{"compound": "(101) surface of α-cristobalite SiO2 with 4.9 Q³ silanols per nm²", "system": "reaction O-Ge(OMe)3* + H2O → O-Ge(OH)(OMe)2* + MeOH (co-reactant's ligand exchange; following O-H* + Ge(OMe)4 → O-Ge(OMe)3* + MeOH; the grafted Ge is bonded to one O of the surface), slab area 1.63 nm² per cell", "method": "HSE06-D3(BJ)//r2SCAN+rVV10 with a CCSD(T) cluster correction", "remark": "not checked against measurements", "initial-state adsorption energy ΔE_ads (negative if energetically favourable) [eV]": -0.75, "ΔE from infinitely separated reactants to infinitely separated products [eV]": 0.19, "energy of the adsorbed products relative to the separated reactants, prior to desorption [eV]": -0.57, "ΔE_des (gaseous product) [eV]": 0.75}